{"formula": "3C-carborundum", "sg": "F-43m, No. 216", "case": "zinc at the carbon position (Zn_C), charge +4, Zn relaxed off the site, like an interstitial beside a vacancy, no free-carrier scattering", "xc": "r²SCAN + T-matrix and Boltzmann transport", "remark": "this method missed its lab check on dopants that give free carriers; the defect's scattering is probably a little low; may not be converged in the phonon mesh; rough, as it's largely extrapolated to long waves", "κph (T = 300 K, n_def = 1 × 10²¹ cm⁻³) [W/(m·K)]": 62.6}